Computed values

| Crystal | System | Functional | Remark | ΔBE(Ta 4f7/2) vs. the substrate peak [eV] |
|---|---|---|---|---|
| bare cubic TaN(100), distorted | surface Ta atom (bonded to 5 N, and to N of the adsorbate; 0.6 Å below the adsorbate-free surface's top heavy atom) beside intact adsorbed SiMe3(NMe2), coverage 0.65 per nm² | RPBE ΔSCF on r2SCAN+rVV10 geometries | its lab check passed, but had no case like this; the thin slab distorts; the surface is metastable, as it has a lower form; the slab is probably too thin, so it may be 0.4 eV off; at best metastable, as a reacted form is lower | -0.03 |